Formula  Symmetry  System  Functional  Mean outward relaxation of the nearest neighbours around the defect [Å]  Largest host-atom relaxation distance [Å]
ScGaAl2N4  Pm  neutral N vacancy (next to 1 Al, 2 Ga and 1 Sc), 32-atom cell  DFT (r2SCAN)  -0.066  0.148
ordered LiTa<sub>0.5</sub>Nb<sub>0.5</sub>O<sub>3</sub>  R3, rhombohedral  neutral vacant Nb site, supercell of 40 atoms  DFT (PBEsol)  0.314  0.516
ordered Cd<sub>0.5</sub>Zn<sub>0.5</sub>Se  P-4m2, tetragonal  neutral vacant Se site, +3% biaxial strain in the (001) plane, 32-atom supercell  DFT (PBEsol)  -0.120  0.756
ordered PtNiGe<sub>0.5</sub>Si<sub>1.5</sub>  Pm, monoclinic  neutral vacant Si site (next to 4 Ni and 1 Pt), supercell of 32 atoms  DFT (PBEsol)  0.076  0.141
RuMoSr<sub>2</sub>Ba<sub>2</sub>O<sub>8</sub>  Amm2, orthorhombic  neutral vacant Ba site (site 1 of 2), supercell of 28 atoms  DFT (PBE)  0.057  0.184
Pt<sub>3</sub>TeSe<sub>5</sub>  P3m1, trigonal  neutral vacant Se site (site 4 of 5), supercell of 36 atoms  PBE+D3(BJ)  0.038  0.235
elpasolite (AlNaK<sub>2</sub>F<sub>6</sub>)  -  neutral vacant F site, supercell of 40 atoms  DFT (r2SCAN)  -0.011  0.040
NbSSe  P-6m2, hexagonal  neutral S-on-Se antisite defect, supercell of 24 atoms  PBE+D3(BJ)  -0.035  0.035